Calculated properties

## fergusonite YNbO4 (space group No. 15), La on the Nb site, 1 in 4
AM05 results
total spin magnetic moment of the cell: 2 Bohr magnetons
highest spin magnetic moment among all atomic sites: 0.435 Bohr magnetons

## LiMnAsO5 (space group No. 2), neutral antisite As on the Mn sublattice (site 1 of 2), 32-atom cell
mBEEF results
total spin magnetic moment of the cell: 4.006 Bohr magnetons
highest spin magnetic moment among all atomic sites: 3.225 Bohr magnetons

## Ag2SiS3 (space group P21/c), Sb substituting for S (site 3 of 3), 1 in 12
vdW-DF2 results
total spin magnetic moment of the cell: 0.982 Bohr magnetons
highest spin magnetic moment among all atomic sites: 0.169 Bohr magnetons

## haydeeite (MgH6Cu3O6Cl2), neutral antisite Mg on the Cu sublattice, 36-atom cell
DFT-r2SCAN results
total spin magnetic moment of the cell: 5 Bohr magnetons
highest spin magnetic moment among all atomic sites: 0.703 Bohr magnetons

## BaCoS2O8 (space group No. 12), neutral native Co interstitial, 36-atom cell
r2SCAN+rVV10 results
total spin magnetic moment of the cell: 10 Bohr magnetons
highest spin magnetic moment among all atomic sites: 2.382 Bohr magnetons

## In3GaAl3N7 (space group R3m), neutral In vacancy (site 3 of 3), 42-atom cell
BEEF-vdW results
remark: doubtful: the moment doesn't fit the electron count, so bands are partly filled on this k-mesh
total spin magnetic moment of the cell: 2.173 Bohr magnetons
highest spin magnetic moment among all atomic sites: 0.520 Bohr magnetons

## alpha-As2Te3, Mn on the Te site (site 3 of 3), 1 in 18
DFT (LDA) results
remark: doubtful: the moment doesn't fit the electron count, so bands are partly filled on this k-mesh
total spin magnetic moment of the cell: 3.994 Bohr magnetons
highest spin magnetic moment among all atomic sites: 4.280 Bohr magnetons

## Ga2AlP3 (space group No. 8), neutral P-site vacancy (site 4 of 6), 36-atom cell
r2SCAN+D3(BJ) results
total spin magnetic moment of the cell: 1 Bohr magnetons
highest spin magnetic moment among all atomic sites: 0.179 Bohr magnetons